{"compound": "Mg₂PdZn", "space_group": "P4/mmm, tetragonal", "system": "+0.5% uniaxial deformation along [001]", "method": "PBEsol", "density of states within about 0.2 eV of the Fermi energy [states/eV per atom]": 0.303}
{"compound": "IrO₄Ta", "space_group": "Cmmm, orthorhombic", "method": "CHGNet 0.3.0 (machine-learned potential)", "lowest zone-center optical phonon frequency (negative if imaginary) [1/cm]": 36.80}
{"compound": "Be₂CoCr", "space_group": "Fm3̄m, cubic", "method": "PBEsol", "atomic volume [Å³ per atom]": 9.3}
{"compound": "CdO₂Sn", "space_group": "P4/nmm, tetragonal", "method": "rev-vdW-DF2", "atomic volume [Å³ per atom]": 20.1}